Computed values

r2SCAN meta-GGA run on Nb6Ni16Ge3As4 (10-14) surface in R-3m, spin polarization neglected finished: surface energy γ = 1.88 J/m²
r2SCAN meta-GGA run on KCa4P2I3 in R-3m finished: theoretical density = 3.35 g/cm3, formation energy with respect to competing phases = 22 meV per atom, E_coh = 3.61 eV atom⁻¹
r2SCAN meta-GGA run on ScTiAl4 in F-43m finished: magnetic moment = 0.15 μB/atom
r2SCAN meta-GGA run on Fe2CoPd3 in P4/mmm finished: enthalpy of formation = -0.13 eV atom⁻¹
r²SCAN+U run on Mn4CrO8 in C2/m finished: magnetic moment = 0.00 μB/atom
r2SCAN meta-GGA run on NdGaGe2O7 in P21/c (remark: 4f moments left out) finished: magnetic moment = 0.00 μB/atom
r²SCAN+rVV10 run on barium superoxide in P63/mmc finished: V/N = 14.3 Å^3/atom
r2SCAN meta-GGA run on Sn2GeO6 in P42/mnm finished: V/N = 11.1 Å^3/atom
r2SCAN meta-GGA run on CuV3N2 in P-6m2 finished: V/N = 10.1 Å^3/atom
r2SCAN meta-GGA run on MgGa2Si(BO3)4 in R-3, neutral O vacancy finished: change in total cell magnetization due to one vacancy = 0.00 μB
r²SCAN+rVV10 run on Y2O2Te in I4/mmm, (001) surface finished: surface energy γ = 0.89 J/m²
r2SCAN meta-GGA run on Co3Pt5 in Cmmm finished: enthalpy of formation = -0.13 eV atom⁻¹
the study of a defect (r²SCAN, against HSE06's band edges) run on Cu3SbS3 in Pnma, interstitial H finished: formation energy of the defect with the Fermi level at mid-gap, under growth conditions that favour it = 1.47 eV
HSE06 hybrid DFT run on Sr3P2H4 in C2/m finished: calculated band-gap energy = 1.73 eV
HSE06 hybrid DFT run on La4W5ReO24 in P1 (remark: the magnetic order is undecided) finished: largest atom-resolved magnetic moment = 0.33 μB, saturation magnetisation μ_0M_s = 0.02 T, FM stabilisation energy against the most favourable competing order = 0.0 meV per magnetic atom
r2SCAN meta-GGA run on LiFe7Co16Sn7P in R3m finished: largest atom-resolved magnetic moment = 3.21 μB, saturation magnetisation μ_0M_s = 1.24 T, absolute spin polarisation at the Fermi level = 100 %, FM stabilisation energy against the most favourable competing order = 18 meV per magnetic atom
HSE06 hybrid DFT run on MgZn2N2 in P-3m1 finished: energy cost of the most favourable interchange of two atoms of different species = 0.87 eV
HSE06 hybrid DFT run on Al2GeO5 in C2/c finished: HSE06 bulk modulus = 238 GPa, shear modulus (HSE06) = 138 GPa, HSE06 Young's modulus = 347 GPa
PBE0 run on CaSiF6 in R-3 finished: magnetic moment = 0.00 μB/atom
r²SCAN+rVV10 run on Hf5Ti11O32 in I-4m2 finished: magnetic moment = 0.00 μB/atom
HSE06 hybrid DFT run on r-BS in R-3m finished: calculated E_g^dir = 4.29 eV
r2SCAN meta-GGA run on Co2FeAl in P4/mmm finished: bulk modulus B = 199 GPa
r²SCAN+rVV10 run on Hg2Mo3I8 in P-1 finished: modulus of rigidity (G) = 6 GPa, Young modulus = 16 GPa
r²SCAN+rVV10 run on TlAg2AlS4 in I-4, neutral Ag vacancy finished: change in total cell magnetization due to one vacancy = 0.00 μB
r²SCANh run on Ag15ZnSiP15N32 in I-4 finished: enthalpy of formation = -0.23 eV atom⁻¹
r2SCAN meta-GGA run on BaLaY4O8 in Pmc21 finished: enthalpy of formation = -3.56 eV atom⁻¹
r²SCAN+U run on Li2Ni31O32 in P-3m1 finished: bulk modulus B = 203 GPa
r²SCAN+rVV10 run on Ho2OCl3 in C2/m (remark: 4f moments left out) finished: magnetic moment = 0.00 μB/atom
r²SCAN+rVV10 run on Ge2WO6 in Cmmm finished: magnetic moment = 0.00 μB/atom
r2SCAN meta-GGA run on Mg13Cd7Zn14SnSe35 in P1, (1-10) surface finished: surface energy γ = 0.49 J/m²
r2SCAN meta-GGA run on Au3Ti6N4 in P3m1 finished: V/N = 12.4 Å^3/atom
r2SCAN meta-GGA run on LiLuMgN2 in P3m1 finished: enthalpy of formation = -1.25 eV atom⁻¹